According to DFT-r2SCAN, Sc2Ge5 (space group Cmmm) has a V/N of 18 Å3/atom. At the r2SCAN+U level, orthorhombic TcMnF6 (space group Pmn21) shows a calculated Eg of 2.1 eV. According to r2SCAN+D4, orthorhombic antimony (Sb) (space group Cmce) has a calculated Eg of 0.0 eV. Measurements on Sb (amorphous) find a band gap of 0.1 eV. At the DFT-r2SCAN level, rhombohedral HfGaAuO3 (space group R-3m) shows a magnetic moment of 0.0 Bohr magnetons per atom. At the HSE06 with spin-orbit coupling level, Na4Ba2Pb2Te3 (space group R-3m) shows a calculated Eg of 0.3 eV. At the DFT-r2SCAN level, orthorhombic CoMnGe2 (space group Pmmm) shows a heat of formation of -0.1 eV per atom. According to DFT-r2SCAN, orthorhombic NiCrC (space group Pnma) has a volumetric mass density of 7.24 g/cm3, an energy above the convex hull of competing phases of 96 meV/atom, a cohesive energy (E_coh) of 5.16 eV per atom and an electronic DOS g(EF) of 0.47 per eV per atom. At the DFT-r2SCAN level, Zr2Ti2VMn5Ni2 (space group Cm) shows a heat of formation of -0.2 eV per atom. At the r2SCAN+rVV10 level, triclinic ReGaI6 (space group P-1) shows a calculated Eg of 0.5 eV. According to DFT-r2SCAN, orthorhombic RuSr2O5 (space group Pnma) has a magnetic moment of 0.0 Bohr magnetons per atom. According to DFT-r2SCAN, orthorhombic ZnVZr (space group Imm2) has a heat of formation of -0.2 eV per atom. At the DFT-r2SCAN level, tetragonal hafnium dinitride (HfN2) (space group I4/mcm) shows a V/N of 10 Å3/atom. According to r2SCAN+DMFT at 600 K, orthorhombic copper metasilicate (CuSiO3) (space group Pmma) (double counting: following, bands: r2scan, kelvin: 600) has a minimum of the magnetic-ion character at the VBM and at the CBM (DMFT, 0 if gapless or if the gap is set by a wide band) of 44 %. According to r2SCAN+U, Sr2NiIrO6 (space group P21/c) has a bulk modulus B0 of 151 GPa. At the DFT-r2SCAN level, cubic Sn2Ag3Ge3P6 (space group I-43m) shows a magnetic moment of 0.0 Bohr magnetons per atom. At the r2SCAN+rVV10 level, orthorhombic InRu2Sb5 (space group Pmn21) (remark: the magnetic order is undecided) shows a max. atomic moment of 0.36 μ_B, a spontaneous magnetization of 0.04 T, a modulus of the electron spin polarization P(EF) of 78 % and an energy gain of the FM state over the most stable alternative spin configuration of 2 meV per magnetic atom. According to DFT-HSE06, orthorhombic Cr2PtRb2Se4 (space group Fmmm) has a calculated Eg of 1.9 eV. According to r2SCAN, harmonic, Hf3GeC2 (space group P63/mmc) has a softest optical mode frequency at the Γ point (r2SCAN, negative for an unstable mode) of 47 cm-1, a highest zone-centre mode frequency from r²SCAN, neglecting LO–TO splitting of 623 cm-1, a lowest r2SCAN phonon frequency at zone-boundary points q = G/2 (negative if imaginary) of 29 cm-1, a largest-magnitude imaginary frequency in the r2SCAN phonon spectrum (shown as negative, 0 if none) of 0 cm-1, a highest frequency in the r²SCAN phonon dispersion of 649 cm-1 and an average phonon frequency ⟨ω⟩ calculated with r2SCAN of 293 cm-1. According to DFT-r2SCAN, triclinic GeRu2O5 (space group P-1) (spin polarization neglected) has a calculated minimum vertical gap between the valence and conduction bands of 0.23 eV. According to DFT-r2SCAN, a rhombohedral Bi2Ta3Hf3(0001) slab (space group R32) has a WF of 3.8 eV. At the DFT-r2SCAN level, monoclinic WAlLa2N5 (space group C2/m) shows a calculated minimum vertical gap between the valence and conduction bands of 1.87 eV. According to DFT-r2SCAN, triclinic Ba3CS (space group P-1) has a volumetric mass density of 3.75 g/cm3, an energy above the convex hull of competing phases of 17 meV/atom, a cohesive energy (E_coh) of 4.34 eV per atom and an electronic DOS g(EF) of 0.32 per eV per atom. According to DFT-r2SCAN, the (0001) surface of ZnGe(NH3)2(NH)S2 (space group R3) has a surface energy σ of 0.2 J m-2. According to DFT-r2SCAN, tetragonal Al3Ir4Fe (space group P4/mmm) has a magnetic moment of 0.5 Bohr magnetons per atom. According to DFT-r2SCAN, monoclinic Ir5SrGe3 (space group P21/m) has a volumetric mass density of 14.16 g/cm3, an energy above the convex hull of competing phases of 77 meV/atom, a cohesive energy (E_coh) of 5.85 eV per atom and an electronic DOS g(EF) of 0.40 per eV per atom. According to DFT-r2SCAN, Mg5In3N4 (space group P-3m1) (no spin) has a V/N of 15 Å3/atom. According to DFT-r2SCAN, VPt2Al3 (space group P-3m1) has a heat of formation of -0.9 eV per atom. At the DFT-r2SCAN level, Ru3Ge7 (space group Im-3m) shows a heat of formation of -0.2 eV per atom. According to DFT-r2SCAN, In4W2CON6 (space group P31) has a V/N of 17 Å3/atom. At the DFT-r2SCAN level, the (221) surface of Co5Ga8 (space group P4/mmm) shows a surface energy σ of 1.5 J m-2. According to DFT-r2SCAN, trigonal TiY10B16O3 (space group P-3m1) has a volumetric mass density of 5.32 g/cm3, an energy above the convex hull of competing phases of 20 meV/atom and an electronic DOS g(EF) of 0.31 per eV per atom. At the DFT-r2SCAN level, the (115) surface of Cs2IF (space group P4/nmm) (remark: perhaps lowered by a distortion) shows a surface energy σ of 0.1 J m-2.